Simulation summary

compound; space group; case; functional; volume [Å³/atom]
AgCu2In5; Cm, No. 8; -2.4% (001) biaxial strain; PET-OMAD-S (machine-learned potential); 19.9